Simulation summary

We ran DFT-r2SCAN on ScCuB4 in Pbam and found that its formation energy is -0.4 eV/atom.